SnSe, atomically thin sheet / PBE (remark: doubtful) / ionisation energy: 6.19 eV
YSc2InN4 in I-4m2, +1.5% biaxial strain in the (001) plane / r2SCAN / mean atomic volume: 12.8 A^3/atom
rhombohedral Pt3Zn3Al2 in R3m / PET-OMAD-S (machine-learned potential) / compression modulus: 113 GPa
Ga5PAs4 in R3m, +0.5% biaxial strain in the (0001) plane / PBEsol / hole effective mass (harmonic mean over directions): 0.092 mₑ / energy difference ΔE with respect to the unstrained lattice: 0.492 meV per atom / mean in-plane normal stress in the tension-positive convention: 0.836 GPa
rhombohedral Sc8AlBN10 in R-3m / LDA / calculated band gap: 0.00 eV
orthorhombic Ba2SnTiO6 in Amm2, +1% axial strain in the [001] direction / r2SCAN / conduction-band effective mass: 0.47 mₑ
tetragonal BaSrZrTiO6 in P4/n / PBEsol / heat of formation: -3.31 eV/atom
rhombohedral ordered Sc0.6In0.4N in R-3m / PET-OMat-S (machine-learned potential) / heat of formation: -1.05 eV/atom
monoclinic ordered Ta0.5Nb0.5N in C2, +1% (010) biaxial strain, out-of-plane dimension fixed / r²SCAN+rVV10 / average DOS within approximately ±0.4 eV of the Fermi level: 0.120 states/eV per atom
trigonal CdZnSeTe in P3m1, uniaxially strained by -4.5% along [1-100], zero transverse strain / PET-MAD-S 1.6 (machine-learned potential) / lowest ω_opt(Γ) (< 0 if imaginary): 35.95 cm-1
monoclinic InGa2AlS6 in Cm / HSE06@PBE / calculated minimum direct band gap: 1.922 eV
KCrAs2S7 in C2, +0.8% biaxial strain in the (001) plane / SevenNet-0 (machine-learned potential) / mean atomic volume: 27.2 A^3/atom